With r²SCAN+U+rVV10, we obtain for K2MnF5 in P4/mmm a maximum local magnetic moment of 3.28 μ_B, a saturation magnetisation μ_0M_s of 0.00 T and a ferromagnetic stabilization energy relative to the lowest competing magnetic order of -50 meV per magnetic atom.
With DFT (r2SCAN), we obtain for cubic LuNi4Pb in F-43m, cubic an enthalpy of formation of -0.24 eV/atom.
Calculations on rhombohedral iron oxyhydroxide in R-3m, rhombohedral with DFT (r2SCAN) yield a maximum local magnetic moment of 3.92 μ_B, a saturation magnetisation μ_0M_s of 0.00 T and a ferromagnetic stabilization energy relative to the lowest competing magnetic order of -51.9 meV per magnetic atom. Experiment gives FeO2H (α (goethite), Pnma) an ordered moment of 4 μB (for Fe). Experiment gives FeO2H (goethite, Pnma) a saturation magnetisation of 0.0025 T (weak parasitic ferromagnetism, approximate).
Calculations on orthorhombic CoIrS3 in Pna21, orthorhombic with r²SCAN+rVV10 yield an average volume per atom of 14.6 Å³/atom.
Calculations on cubic MnO6PtSr2 in Fm-3m, cubic with DFT (PBE) yield a calculated bandgap of 0.00 eV.
Calculations on orthorhombic Hf2LiMn3P3 in Amm2, orthorhombic with DFT (PBEsol) yield an average volume per atom of 13.2 Å³/atom.
With hybrid DFT (HSE06), we obtain for Sr3Er2O6 in R-3c (remark: 4f moments left out) a net magnetic moment μ of 0.00 μ_B/atom.
Calculations on Li4Ca3Si2N6 in C2/m with hybrid DFT (HSE06) yield a calculated smallest direct gap of 4.02 eV.
With DFT (r2SCAN), we obtain for hexagonal AlMn3Mo2 in P63/mmc, hexagonal a calculated bandgap of 0.00 eV.
Calculations on α-chromium oxyhydroxide in R3m, rhombohedral with r²SCAN+U+rVV10 yield a crystal density of 4.11 g/cm^3 and a formation energy with respect to competing phases of 20 meV/atom. As measured, CrO(OH) (bracewellite, Pnma) has a density of 4.286 g/cm³ (X-ray density).
Calculations on cubic CsGaI3 in Pm-3m, cubic with r²SCAN+rVV10 yield a crystal density of 4.96 g/cm^3, a formation energy with respect to competing phases of 116 meV/atom, a cohesive energy of the solid of 2.62 eV/atom and a total density of states (TDOS) at E_F of 0.23 per eV per atom.
With r²SCAN+U+rVV10, we obtain for cubic Cl3InMn in Pm-3m, cubic a maximum local magnetic moment of 4.42 μ_B, a saturation magnetisation μ_0M_s of 0.00 T and a ferromagnetic stabilization energy relative to the lowest competing magnetic order of -49 meV per magnetic atom.